Computed values

[GGA-PBEsol] half-Heusler TaRuSb, +3.6% uniaxial strain along [001]: strain energy E_s = 14.04 meV per atom, uniaxial stress (tension positive) = 6.571 GPa